crystal, space group, system, theory, remark, substitutional energy [eV]
AlIn7As5Sb3, Pm, "P_Sb defect (site 1 of 3), 1 in 6", r²SCAN+rVV10, -, -0.2
RaNa2As2, I4/mmm, "Sn_As defect, 1 in 18", TM, doubtful: it includes the strain energy of another functional's geometry, 1.0
Sn3TiS2Se6, P3m1, "Sc_Ti defect, 1 in 4", rVV10, doubtful, -1.1
Mn2B, I4/mcm, "Co_Mn defect, 1 in 16", PBEsol, -, 0.6
Ti2CN, P3m1, "Mo_Ti defect (site 1 of 6), 1 in 24", PBEsol, doubtful, 2.3
Ti, P6/mmm, "Al_Ti defect (14-fold site), 1 in 36", MACE-MPA-0 (machine-learned potential), -, -1.0
blue gold (In2Au), -, "Si_Au defect, 1 in 8", HSE06, doubtful, 1.6
TiSiC2, R3m, "substitutional vanadium on the Ti site (site 2 of 2), 1 in 8", optB86b-vdW, doubtful: it includes the strain energy of another functional's geometry, 0.8